Simulation summary

Formula  Space group  Method  Result
VTaC2  No. 166  DFT-r2SCAN  plasma energy ħω_p 4.52 eV; RMS Fermi velocity 4.73 ×10⁵ m/s; resistivity–mean free path product (ρλ) 12.1 ×10⁻¹⁶ Ω m²; smallest intraband plasma frequency 4.48 eV; largest principal plasma frequency 4.61 eV; product of resistivity and electron mean free path along the most favourable axis 11.6 ×10⁻¹⁶ Ω m²
AuY4S2  No. 63  DFT-r2SCAN  plasma energy ħω_p 2.34 eV; RMS Fermi velocity 3.33 ×10⁵ m/s; resistivity–mean free path product (ρλ) 32.5 ×10⁻¹⁶ Ω m²; smallest intraband plasma frequency 1.68 eV; largest principal plasma frequency 3.21 eV; product of resistivity and electron mean free path along the most favourable axis 19.7 ×10⁻¹⁶ Ω m²
In2Hf5C3  No. 166  DFT-r2SCAN  plasma energy ħω_p 3.72 eV; RMS Fermi velocity 6.28 ×10⁵ m/s; resistivity–mean free path product (ρλ) 23.4 ×10⁻¹⁶ Ω m²; smallest intraband plasma frequency 1.34 eV; largest principal plasma frequency 4.45 eV; product of resistivity and electron mean free path along the most favourable axis 16.5 ×10⁻¹⁶ Ω m²
Ca2Rh3AlSi4  P-4m2  DFT-r2SCAN  plasma energy ħω_p 4.63 eV; RMS Fermi velocity 5.24 ×10⁵ m/s; resistivity–mean free path product (ρλ) 12.6 ×10⁻¹⁶ Ω m²; smallest intraband plasma frequency 2.63 eV; largest principal plasma frequency 5.35 eV; product of resistivity and electron mean free path along the most favourable axis 9.47 ×10⁻¹⁶ Ω m²
AgRuLa4  No. 15  DFT-r2SCAN  plasma energy ħω_p 2.06 eV; RMS Fermi velocity 2.31 ×10⁵ m/s; resistivity–mean free path product (ρλ) 28.5 ×10⁻¹⁶ Ω m²; smallest intraband plasma frequency 1.87 eV; largest principal plasma frequency 2.17 eV; product of resistivity and electron mean free path along the most favourable axis 25.8 ×10⁻¹⁶ Ω m²
Zn2Ir2Ti3  No. 65  DFT-r2SCAN  plasma energy ħω_p 4.02 eV; RMS Fermi velocity 3.73 ×10⁵ m/s; resistivity–mean free path product (ρλ) 12.6 ×10⁻¹⁶ Ω m²; smallest intraband plasma frequency 2.75 eV; largest principal plasma frequency 4.57 eV; product of resistivity and electron mean free path along the most favourable axis 9.08 ×10⁻¹⁶ Ω m²
Ga12NiLa4  No. 229  DFT-r2SCAN  plasma energy ħω_p 3.40 eV; RMS Fermi velocity 5.85 ×10⁵ m/s; resistivity–mean free path product (ρλ) 26.5 ×10⁻¹⁶ Ω m²
CrMn2Se3S  No. 8  DFT-r2SCAN  plasma energy ħω_p 1.69 eV; RMS Fermi velocity 2.93 ×10⁵ m/s; resistivity–mean free path product (ρλ) 53.1 ×10⁻¹⁶ Ω m²; smallest intraband plasma frequency 1.48 eV; largest principal plasma frequency 1.78 eV; product of resistivity and electron mean free path along the most favourable axis 46.3 ×10⁻¹⁶ Ω m²
NbScAs2  No. 160  DFT-r2SCAN  plasma energy ħω_p 0.64 eV; RMS Fermi velocity 2.92 ×10⁵ m/s; resistivity–mean free path product (ρλ) 480 ×10⁻¹⁶ Ω m²; smallest intraband plasma frequency 0.22 eV; largest principal plasma frequency 0.77 eV; product of resistivity and electron mean free path along the most favourable axis 354 ×10⁻¹⁶ Ω m²
InAg3Sr  No. 8  DFT-r2SCAN  plasma energy ħω_p 4.38 eV; RMS Fermi velocity 6.79 ×10⁵ m/s; resistivity–mean free path product (ρλ) 19.4 ×10⁻¹⁶ Ω m²; smallest intraband plasma frequency 3.59 eV; largest principal plasma frequency 5.14 eV; product of resistivity and electron mean free path along the most favourable axis 14.1 ×10⁻¹⁶ Ω m²
Fe3Ge2  No. 166  DFT-r2SCAN  plasma energy ħω_p 2.20 eV; RMS Fermi velocity 2.22 ×10⁵ m/s; resistivity–mean free path product (ρλ) 24.3 ×10⁻¹⁶ Ω m²; smallest intraband plasma frequency 1.36 eV; largest principal plasma frequency 2.52 eV; product of resistivity and electron mean free path along the most favourable axis 19.3 ×10⁻¹⁶ Ω m²
Zn6Au6Y  No. 71  DFT-r2SCAN  plasma energy ħω_p 4.90 eV; RMS Fermi velocity 7.16 ×10⁵ m/s; resistivity–mean free path product (ρλ) 16.0 ×10⁻¹⁶ Ω m²; smallest intraband plasma frequency 4.53 eV; largest principal plasma frequency 5.47 eV; product of resistivity and electron mean free path along the most favourable axis 13.8 ×10⁻¹⁶ Ω m²
Y2Ir3Si4  Cmce  DFT-r2SCAN  plasma energy ħω_p 3.34 eV; RMS Fermi velocity 4.32 ×10⁵ m/s; resistivity–mean free path product (ρλ) 21.9 ×10⁻¹⁶ Ω m²; smallest intraband plasma frequency 2.89 eV; largest principal plasma frequency 4.00 eV; product of resistivity and electron mean free path along the most favourable axis 16.9 ×10⁻¹⁶ Ω m²
PtNi2Li3O6  No. 12  r²SCAN+U  plasma energy ħω_p 1.48 eV; RMS Fermi velocity 1.21 ×10⁵ m/s; resistivity–mean free path product (ρλ) 29.1 ×10⁻¹⁶ Ω m²; smallest intraband plasma frequency 1.25 eV; largest principal plasma frequency 1.60 eV; product of resistivity and electron mean free path along the most favourable axis 24.4 ×10⁻¹⁶ Ω m²
RhBa2C2  No. 164  DFT-r2SCAN  plasma energy ħω_p 3.22 eV; RMS Fermi velocity 3.29 ×10⁵ m/s; resistivity–mean free path product (ρλ) 18.0 ×10⁻¹⁶ Ω m²; smallest intraband plasma frequency 2.28 eV; largest principal plasma frequency 4.55 eV; product of resistivity and electron mean free path along the most favourable axis 10.3 ×10⁻¹⁶ Ω m²
Ga2CuZr  No. 123  DFT-r2SCAN  plasma energy ħω_p 5.04 eV; RMS Fermi velocity 6.88 ×10⁵ m/s; resistivity–mean free path product (ρλ) 14.6 ×10⁻¹⁶ Ω m²; smallest intraband plasma frequency 4.75 eV; largest principal plasma frequency 5.58 eV; product of resistivity and electron mean free path along the most favourable axis 11.4 ×10⁻¹⁶ Ω m²
Sr2Ni9Ga  Cmmm  DFT-r2SCAN  plasma energy ħω_p 3.28 eV; RMS Fermi velocity 2.84 ×10⁵ m/s; resistivity–mean free path product (ρλ) 15.1 ×10⁻¹⁶ Ω m²; smallest intraband plasma frequency 3.11 eV; largest principal plasma frequency 3.48 eV; product of resistivity and electron mean free path along the most favourable axis 13.1 ×10⁻¹⁶ Ω m²
Mo3Ta2Hf  No. 123  DFT-r2SCAN  plasma energy ħω_p 6.83 eV; RMS Fermi velocity 5.41 ×10⁵ m/s; resistivity–mean free path product (ρλ) 6.39 ×10⁻¹⁶ Ω m²; smallest intraband plasma frequency 5.51 eV; largest principal plasma frequency 7.40 eV; product of resistivity and electron mean free path along the most favourable axis 5.44 ×10⁻¹⁶ Ω m²
Y3Zn3Al8  Immm  DFT-r2SCAN  plasma energy ħω_p 3.67 eV; RMS Fermi velocity 5.53 ×10⁵ m/s; resistivity–mean free path product (ρλ) 22.0 ×10⁻¹⁶ Ω m²; smallest intraband plasma frequency 2.99 eV; largest principal plasma frequency 4.11 eV; product of resistivity and electron mean free path along the most favourable axis 18.5 ×10⁻¹⁶ Ω m²
GaCu3La2Ge4  No. 115  DFT-r2SCAN  plasma energy ħω_p 2.96 eV; RMS Fermi velocity 5.40 ×10⁵ m/s; resistivity–mean free path product (ρλ) 35.2 ×10⁻¹⁶ Ω m²; smallest intraband plasma frequency 1.58 eV; largest principal plasma frequency 3.45 eV; product of resistivity and electron mean free path along the most favourable axis 27.5 ×10⁻¹⁶ Ω m²
PdCoSrGe2  No. 119  DFT-r2SCAN  plasma energy ħω_p 3.22 eV; RMS Fermi velocity 4.53 ×10⁵ m/s; resistivity–mean free path product (ρλ) 22.4 ×10⁻¹⁶ Ω m²; smallest intraband plasma frequency 3.05 eV; largest principal plasma frequency 3.30 eV; product of resistivity and electron mean free path along the most favourable axis 21.1 ×10⁻¹⁶ Ω m²
Co2Y3B2N3  No. 139  DFT-r2SCAN  plasma energy ħω_p 2.43 eV; RMS Fermi velocity 3.81 ×10⁵ m/s; resistivity–mean free path product (ρλ) 33.9 ×10⁻¹⁶ Ω m²; smallest intraband plasma frequency 1.85 eV; largest principal plasma frequency 2.68 eV; product of resistivity and electron mean free path along the most favourable axis 27.2 ×10⁻¹⁶ Ω m²
Ir3Pt  P4/mmm  DFT-r2SCAN  plasma energy ħω_p 8.04 eV; RMS Fermi velocity 5.93 ×10⁵ m/s; resistivity–mean free path product (ρλ) 4.84 ×10⁻¹⁶ Ω m²; smallest intraband plasma frequency 7.21 eV; largest principal plasma frequency 8.43 eV; product of resistivity and electron mean free path along the most favourable axis 4.32 ×10⁻¹⁶ Ω m²
AuPdMg  No. 8  DFT-r2SCAN  plasma energy ħω_p 6.14 eV; RMS Fermi velocity 10.0 ×10⁵ m/s; resistivity–mean free path product (ρλ) 13.6 ×10⁻¹⁶ Ω m²; smallest intraband plasma frequency 4.60 eV; largest principal plasma frequency 7.57 eV; product of resistivity and electron mean free path along the most favourable axis 9.36 ×10⁻¹⁶ Ω m²
C20H20F6O4PS12  No. 2  r²SCAN+rVV10  plasma energy ħω_p 0.72 eV; RMS Fermi velocity 1.66 ×10⁵ m/s; resistivity–mean free path product (ρλ) 169 ×10⁻¹⁶ Ω m²; smallest intraband plasma frequency 0.02 eV; largest principal plasma frequency 1.16 eV; product of resistivity and electron mean free path along the most favourable axis 71.5 ×10⁻¹⁶ Ω m²
InPd7Ca2P3  No. 119  DFT-r2SCAN  plasma energy ħω_p 3.45 eV; RMS Fermi velocity 4.34 ×10⁵ m/s; resistivity–mean free path product (ρλ) 19.2 ×10⁻¹⁶ Ω m²; smallest intraband plasma frequency 2.07 eV; largest principal plasma frequency 3.96 eV; product of resistivity and electron mean free path along the most favourable axis 14.4 ×10⁻¹⁶ Ω m²
ZrPd9Te2  P4/mmm  DFT-r2SCAN  plasma energy ħω_p 3.06 eV; RMS Fermi velocity 3.38 ×10⁵ m/s; resistivity–mean free path product (ρλ) 19.0 ×10⁻¹⁶ Ω m²; smallest intraband plasma frequency 2.24 eV; largest principal plasma frequency 3.40 eV; product of resistivity and electron mean free path along the most favourable axis 15.7 ×10⁻¹⁶ Ω m²
Mg3Pd12Al  P4/mmm  DFT-r2SCAN  plasma energy ħω_p 4.64 eV; RMS Fermi velocity 3.76 ×10⁵ m/s; resistivity–mean free path product (ρλ) 10.4 ×10⁻¹⁶ Ω m²; smallest intraband plasma frequency 4.33 eV; largest principal plasma frequency 4.80 eV; product of resistivity and electron mean free path along the most favourable axis 10.0 ×10⁻¹⁶ Ω m²
Ga7CuLa2  No. 99  DFT-r2SCAN  plasma energy ħω_p 3.38 eV; RMS Fermi velocity 6.17 ×10⁵ m/s; resistivity–mean free path product (ρλ) 29.0 ×10⁻¹⁶ Ω m²; smallest intraband plasma frequency 2.32 eV; largest principal plasma frequency 3.80 eV; product of resistivity and electron mean free path along the most favourable axis 24.1 ×10⁻¹⁶ Ω m²
CoRh6Pd  C2/m  DFT-r2SCAN  plasma energy ħω_p 3.75 eV; RMS Fermi velocity 2.51 ×10⁵ m/s; resistivity–mean free path product (ρλ) 9.93 ×10⁻¹⁶ Ω m²; smallest intraband plasma frequency 3.43 eV; largest principal plasma frequency 3.95 eV; product of resistivity and electron mean free path along the most favourable axis 9.18 ×10⁻¹⁶ Ω m²
YCoIr  Imma  DFT-r2SCAN  plasma energy ħω_p 3.62 eV; RMS Fermi velocity 3.82 ×10⁵ m/s; resistivity–mean free path product (ρλ) 16.2 ×10⁻¹⁶ Ω m²; smallest intraband plasma frequency 3.47 eV; largest principal plasma frequency 3.70 eV; product of resistivity and electron mean free path along the most favourable axis 16.1 ×10⁻¹⁶ Ω m²
Nb6MoRu5  Immm  DFT-r2SCAN  plasma energy ħω_p 3.76 eV; RMS Fermi velocity 3.18 ×10⁵ m/s; resistivity–mean free path product (ρλ) 12.2 ×10⁻¹⁶ Ω m²; smallest intraband plasma frequency 3.23 eV; largest principal plasma frequency 4.15 eV; product of resistivity and electron mean free path along the most favourable axis 10.8 ×10⁻¹⁶ Ω m²